DFT results

wurtzite AlN (P63mc), point defect W_Al by DFT-r2SCAN (remark: this charge state isn't settled) -> W–N nearest-neighbour bond length for charge 0 1.98 Å, W off-site displacement, q = 0 0.38 Å